Computed values

Task: estimate the TASK result for A15 Nb3Al in Pm-3n (remark: not checked against measurements; the lattice has imaginary phonons at 295 K in one or more functionals).
Answer: ρ₀ × λ, isotropic constant electron mean free path 7.92 ×10⁻¹⁶ Ω m²

Task: estimate the r²SCAN result for CsCl-type ScAg (DFT-r2SCAN optimised crystal structure).
Answer: ρ₀ × λ, isotropic constant electron mean free path 9.86 ×10⁻¹⁶ Ω m²